Computed values

r2SCAN+rVV10 run on 2×1-reconstructed (100) face of silicon with each row consisting of identically oriented NH2–Si–Si–H dimers, band of the umbrella of CH3 bonded to Si (3 modes per cell) at the reacting site after the step N-H* + SiMe3(NMe2) → N-SiMe3* + HNMe2, supercell cross-section 1.2 nm² (remark: the product may have lower forms) finished: intensity-weighted average harmonic wavenumber = 1259 1/cm, ν̃_harm with H replaced by ²H = 1001 1/cm